DFT results

bare Pt(111) surface, reaction C2H3O2* → CH3* + CO2 at a full inhibitor layer of acetic acid (bound by AcOH → C2H3O2* + ½ H2; 7.2 per nm²), 1.67 nm² surface unit cell | r2SCAN+rVV10 | interatomic C–C distance at the TS for a bond that breaks 2.00 Å | O-Pt interatomic distance at the TS geometry (shorter of two bonds broken in the reaction) 2.18 Å | oxygen–platinum distance in the transition state for the longer of the two such bonds broken in the reaction 4.23 Å | lower bound on the saddle-point imaginary frequency 784 1/cm | Ea(with ZPE) − Ea(without ZPE) -0.12 eV
bare Co(0001) surface, reaction C4H7O* → C3H7* + CO* at a full inhibitor layer of butanal (bound by butanal → C4H7O* + ½ H2; 6.1 per nm²), 1.47 nm² surface unit cell | r2SCAN+rVV10 | interatomic C–C distance at the TS for a bond that breaks 2.11 Å | lower bound on the saddle-point imaginary frequency 278 1/cm | Ea(with ZPE) − Ea(without ZPE) -0.08 eV